According to PET-MAD-S 1.6+D3(BJ) (machine-learned potential), CdBaH2O2At2 (Cm) has a lowest optical phonon at the zone centre (negative if imaginary) of 31.78 cm⁻¹.
At the LDA level, ZnAgTi2 (I4/mmm) (remark: doubtful: it includes the strain energy of another functional's geometry) shows an energy of formation of -0.08 eV per atom.
According to r2SCAN+rVV10, HgTe (P4_2/mnm) (+1.5% (001) biaxial strain, out-of-plane dimension fixed) has an energy relative to the unstrained cell of 3.846 meV/atom and a mean in-plane stress, positive in tension of 1.092 GPa.
According to HSE06, Cs2LaBiS4 (P2/m) (on the lattice of Cs2LaBiSe4) has a calculated band gap of 2.38 eV.